Computed values

With r2SCAN meta-GGA, we obtain for the (100) surface of Hf3Ge in P42/n a surface energy σ of 2.00 J/m^2.